Calculations on HF attack on the phosphosilicate glass (PSG) model cluster PO(OH)₂-OSi(OH)₃ in water with rupture of the P–O bond (3 further explicit waters, etchant at 1 mol/L, associative path) with LC-ωPBE-D3(BJ)/SMD//B3LYP-D4 (remark: this method missed its lab check) yield a Gibbs energy of the reactant complex relative to the separated reactants (25 °C) of -15.4 kJ/mol. Calculations on substitutional beryllium on the aluminum site next to the aluminum vacancy in w-aluminum nitride (in its lowest form at each charge) with DD-r²SCAN (remark: the spin is unsure; not checked against measurements) yield a relaxation volume (charge 0) of 1.9 Å³, a slope of the formation energy with tensile biaxial strain in the (001) plane (charge 0) of -5 meV/%, a slope of the formation energy with tensile strain under uniaxial stress along [100] (charge 0, minimum over orientations) of -3 meV/% and a slope of the formation energy with tensile strain under uniaxial stress along [100] (charge 0, maximum over orientations) of 0 meV/%.